DFT results

O on N's site with added H near the interface of Al2O3 on GaN(0001) (4.1 Å into the GaN from interface 1, the Ga face, (0001), of GaN against Al2O3) was studied in HISS (remark: one site in one model; the passivant doesn't stay bonded at the defect; its depth differs with its charge; not checked against measurements), where its E_pass (vs. H2 molecules, E_F at GaN midgap, exothermic if negative) equals 0.38 eV.

Within DFT (r2SCAN), a Si vacancy with added H near the interface of Si4O5N2 on Si(001) (1.0 Å into the Si from interface 1) (remark: one site in one model; the passivant doesn't stay bonded at the defect; the defect moves or rebonds away from this site; not checked against measurements) is found to have a ΔE_pass (molecular H2 reference, E_F at Si midgap, negative if exothermic) of -0.97 eV.

Within DFT (r2SCAN), aluminum vacancy with incorporated hydrogen near the interface between amorphous Al2O3 and the amorphous InGaZnO4 beneath it (1.8 Å into the amorphous Al2O3 from interface 1) (remark: one site in one model; includes a wider rearrangement of the stack; not checked against measurements) is found to have a passivation reaction energy at the midgap Fermi level of amorphous InGaZnO4, chemical potential set by H2 molecules (negative if exothermic) of -2.41 eV.

Within HISS, Sb on Si's site with added H near the interface of nitrided SiO2 on the polar faces of 4H-SiC (3.1 Å into the 4H-SiC from interface 1, the Si face, (0001), of 4H-SiC against nitrided SiO2) (remark: one site in one model; its depth differs with its charge; not checked against measurements) is found to have a reaction energy ΔE for passivation with H2 molecules as the atom reservoir (ΔE < 0 if exothermic, E_F at midgap in 4H-SiC) of 0.09 eV.

defect complex of C_O and H near the interface of amorphous Al2O3 on amorphous InGaZn4O7 (6.6 Å into the amorphous InGaZn4O7 from interface 1) was studied in DFT (r2SCAN) (remark: one site in one model; a nearby site is lower; a lower state of another sort isn't counted; includes a wider rearrangement of the stack; an unsure charge correction; the passivant doesn't stay bonded at the defect; its depth differs with its charge; not checked against measurements), where its passivation reaction energy at the midgap Fermi level of amorphous InGaZn4O7, chemical potential set by H2 molecules (negative if exothermic) equals -1.13 eV.

an O DB (two Hf backbonds) + H near the a-HfO2/ML-WS2 interface (1.2 Å into the amorphous HfO2 from interface 2) was studied in r2SCAN+rVV10 (remark: one site in one model; a lower structure may be missing; not checked against measurements), where its ΔE_pass vs. H2 molecules, Fermi level at the monolayer WS2 midgap (exothermic < 0) equals -1.35 eV.

Within HISS, an O vacancy with added H near the interface of amorphous HfO2 on amorphous SiO2 (0.8 Å into the amorphous SiO2 from interface 1) (remark: one site in one model; not checked against measurements) is found to have a passivation reaction energy at the midgap Fermi level of amorphous HfO2, chemical potential set by H2 molecules (negative if exothermic) of -0.11 eV.

Within DFT (r2SCAN), V_P + H near the interface of In0.5Ga0.5As strained to the in-plane lattice of InP(001) (2.3 Å into the InP from interface 1) (remark: one site in one model; not checked against measurements) is found to have an E_pass (vs. H2 molecules, E_F at In0.5Ga0.5As midgap, exothermic if negative) of 0.07 eV.